compound  symmetry  theory  remark  energy of mixing ΔE_mix (reference states: HfTiO₄ and HfZrO₄, both in space group I4̄m2) [meV atom⁻¹]
Hf₂ZrTiO₈  #21  WC  doubtful: it includes the strain energy of another functional's geometry  4.961